Calculated properties

compound	space group	case	method	remark	r_min(Ar–O), charge state q = +1 [Å]
WO₃	P2₁/c, No. 14	Arᵢ defect	DFT (r2SCAN)	this charge state isn't settled	2.36